DFT results

At the RPBE ΔSCF on r2SCAN+rVV10 geometries level, an S atom (bonded to 3 Ir of the surface) of reacted COS (split into CO (on Ir) and S (on Ir)) on clean Ir(111) surface (areal coverage of 0.98 per square nanometer) (remark: its lab check passed, but had no case like this; other products may be lower) shows an E_B(S 2p3/2) (E_F = 0, calibrated to one experimental line) of 162.07 eV.